First-principles data

When Zr2Ru12Si7 [P-6, No. 174] is calculated with vdW-DF3-opt2, the electronic DOS in a window of about ±0.4 eV centered on the Fermi energy is 0.805 states/eV per atom.
We ran r2SCAN+SOC on the Zn_Ag defect (next to 2 Ag, 6 Ca and 1 Sr) in SrCa3Ag4 [Pmm2, No. 25] (substituted fraction x = 1/16) and found that its electronic DOS in a window of about ±0.4 eV centered on the Fermi energy is 0.548 states/eV per atom.